Task: estimate the r²SCAN result for H-decorated Σ11 (113)[1-10] STGB of FCC Cu (solute coverage of 1.18 nm⁻²) (remark: this method missed its lab check).
Answer: energy change on moving the solute from its most stable bulk Cu site to the most stable segregation site (negative if bound) -0.11 eV